Simulation summary

[HISS] CoAuIn3 in P3m1, (11-20) surface, 9.0 Å film: theoretical electronic band gap = 0.00 eV
[AM05] Ca2NI in P63/mmc, hexagonal: theoretical largest eigenvalue gap in the neighborhood of the Fermi level = 2.353 eV, theoretical energy of the lowest unoccupied state relative to the highest occupied state = 2.353 eV